DFT results

At the r2SCAN level, sodalite-type Sr4Al6O12Te shows a smallest cell that fits Si(111) within 2% of 154 Å² and a strain at the best simple match to Si(111) of 18.0 %.
According to r2SCAN, MnNi2 [Immm, #71] has a smallest cell that fits Si(111) within 2% of 116 Å² and a strain at the best simple match to Si(111) of 12.8 %.